{"compound": "YPd8Au2", "space_group": "C2/m, no. 12", "system": "(010)-oriented surface", "method": "r2SCAN", "E_vac − E_F [eV]": 4.6}
{"compound": "Cu15CdGa4", "space_group": "P4/mmm", "system": "(113) surface", "method": "PBEsol", "E_vac − E_F [eV]": 4.7}
{"compound": "Nb2Te2S", "space_group": "P2_1/m, no. 11", "system": "(10-1)-oriented surface", "method": "r2SCAN+rVV10", "E_vac − E_F [eV]": 4.6}
{"compound": "AgMo6Se8", "space_group": "R-3, no. 148", "system": "(11-20)-oriented surface", "method": "r2SCAN", "E_vac − E_F [eV]": 5.3}
{"compound": "BaAg4Ga2", "space_group": "Cmmm, no. 65", "system": "(010)-oriented surface", "method": "r2SCAN", "E_vac − E_F [eV]": 1.9}
{"compound": "TiRu7O16", "space_group": "Immm", "system": "(010) surface", "method": "r2SCAN", "E_vac − E_F [eV]": 5.7}
{"compound": "Nb3B2", "space_group": "P4/mbm, no. 127", "system": "(111)-oriented surface", "method": "r2SCAN", "E_vac − E_F [eV]": 4.4, "measured": "Nb3B2 (P4/mbm): work function = 3.3 eV (thermionic emission)"}
{"compound": "Zr2MoSi2", "space_group": "P4/mbm, no. 127", "system": "(310)-oriented surface", "method": "r2SCAN", "E_vac − E_F [eV]": 4.2}
{"compound": "Lu3HgN", "space_group": "Pm-3m, no. 221", "system": "(211)-oriented surface", "method": "r2SCAN", "E_vac − E_F [eV]": 3.2}
{"compound": "La2RhGe3", "space_group": "P6/mmm, no. 191", "system": "(10-11)-oriented surface", "method": "r2SCAN", "E_vac − E_F [eV]": 3.1}
{"compound": "CaMgSi", "space_group": "Pnma, no. 62", "system": "(102)-oriented surface", "method": "PBEsol", "E_vac − E_F [eV]": 3.1}
{"compound": "Tl3PbBi", "space_group": "C2/m, no. 12", "system": "(20-1)-oriented surface", "method": "r2SCAN+rVV10", "E_vac − E_F [eV]": 3.9}
{"compound": "Co4Rh", "space_group": "P2_1/m, no. 11", "system": "(21-1)-oriented surface", "method": "r2SCAN", "E_vac − E_F [eV]": 4.7}
{"compound": "FeIr3", "space_group": "Pm-3m, no. 221", "system": "(110)-oriented surface", "method": "r2SCAN", "E_vac − E_F [eV]": 4.8}
{"compound": "V2B3", "space_group": "Cmcm", "system": "(170) surface", "method": "r2SCAN", "E_vac − E_F [eV]": 4.7}
{"compound": "GdAl4", "space_group": "Imma, no. 74", "system": "(103)-oriented surface", "method": "r2SCAN", "E_vac − E_F [eV]": 4.1}
{"compound": "AgAu5Si", "space_group": "P4/mmm, no. 123", "system": "(001)-oriented surface", "method": "r2SCAN", "E_vac − E_F [eV]": 5.1}
{"compound": "Sc2ZrAg", "space_group": "P4/mmm, no. 123", "system": "(111)-oriented surface", "method": "r2SCAN", "E_vac − E_F [eV]": 3.3}
{"compound": "Ta4VSi3", "space_group": "I4/mcm, no. 140", "system": "(211)-oriented surface", "method": "r2SCAN", "E_vac − E_F [eV]": 4.3}
{"compound": "Co2Sn13", "space_group": "P-1, no. 2", "system": "(001)-oriented surface, no spin", "method": "r2SCAN", "E_vac − E_F [eV]": 4.1}
{"compound": "Ca3Pt2Si2", "space_group": "Pbcm", "system": "(110) surface", "method": "r2SCAN", "E_vac − E_F [eV]": 3.1}
{"compound": "CaRhAu", "space_group": "Imma, no. 74", "system": "(011)-oriented surface", "method": "r2SCAN", "E_vac − E_F [eV]": 3.0}
{"compound": "La3Au4", "space_group": "R-3, no. 148", "system": "(3-2-12)-oriented surface", "method": "r2SCAN", "E_vac − E_F [eV]": 3.1}
{"compound": "Co4MnS8", "space_group": "C2/m, no. 12", "system": "(20-1)-oriented surface", "method": "r2SCAN", "E_vac − E_F [eV]": 4.9}